Computed values

The point defect V_{Te} (q = 0) (site 4 of 4) in Cd4ZnSeTe4 in No. 8 (30-atom cell, from the pure elements) was studied in LDA (remark: doubtful: it includes the strain energy of another functional's geometry), where its defect formation enthalpy ΔH_f equals 3.0 eV.

Within HSE06, the point defect Vac_{Ti} (q = 0) in Hf2Ti2VN5 in No. 166 (40-atom cell) is found to have a D(E) averaged from about 0.4 eV below to about 0.4 eV above E_F of 0.282 states/eV per atom.